DFT results

crystal; symmetry; system; functional; remark; result
C; Fd-3m, #227; substitutional Zn dopant (ZnC), charge 0, spin 1, about C2v symmetry, nucleus: C with 4 C at 1.54 to 1.55 Å, 2.53 Å from the atom with the most spin, mean of 2 alike; r²SCAN on HSE06 geometries; in a test radical the isotropic part was over 25% off the all-electron value; "isotropic ¹³C hyperfine coupling a 3.67 MHz; axial ¹³C hyperfine coupling b (A∥ = a + 2b) -0.53 MHz"
4H-SiC; -; Os at the Si position (OsSi), 4H polytype, charge -1, spin 1/2, on the hexagonal site of Si, about Cs symmetry, nucleus: C with 4 Si at 1.88 to 1.90 Å, 4.77 Å from the atom with the most spin, mean of 2 alike; DD-PBE0 on HSE06 geometries; -; "isotropic ¹³C hyperfine coupling a 26.5 MHz; axial ¹³C hyperfine coupling b (A∥ = a + 2b) 1.28 MHz; net spin on the atom (in its Voronoi cell) 0.017 electrons"